{"compound": "rhombohedral perovskite LaAlO3", "system": "H in an interstitial position (H_i), net spin 1 μB at charge 0 and 0 μB at charge -1", "method": "r2SCAN", "remark": "one charge is never the lowest (negative U); one vibration describes it poorly; such barriers missed their lab check, and real ones can be far lower", "classical electron capture barrier at charge 0 from the configuration coordinate diagram [eV]": 0.00, "nonradiative electron capture barrier in the Marcus approximation, charge state 0 before capture [eV]": 0.01}
{"compound": "Si0.5Ge0.5(100)-(2×1), with one H on each dimer atom, then modified (added HF: 4.9 per nm²)", "system": "recoil ejection of SiF3 from the surface, kick along the outward normal to the group SiF3 as a whole, which has 1 Si-Ge bond to the surface and whose Si lies 1.44 Å below the highest atom, 1.22 nm² cell at 0 K, one trajectory after a recoil of 4.797 eV, the departing fragment being the kicked atoms with any ligands that hung on them, less any that have broken away", "method": "r2SCAN molecular dynamics", "remark": "may be off, as the trajectory didn't conserve energy well", "sphere-integrated spin magnetization of the escaping fragment at 16.3 fs [Bohr magnetons]": 0.00, "sphere-integrated spin magnetization of the escaping fragment at 31.3 fs [Bohr magnetons]": 0.00, "sphere-integrated spin magnetization of the escaping fragment at 49.3 fs [Bohr magnetons]": 0.00, "sphere-integrated spin magnetization of the escaping fragment at 68.8 fs [Bohr magnetons]": 0.00, "sphere-integrated spin magnetization of the escaping fragment at 92.8 fs [Bohr magnetons]": 0.00, "sphere-integrated spin magnetization of the escaping fragment at 124.3 fs [Bohr magnetons]": 0.00}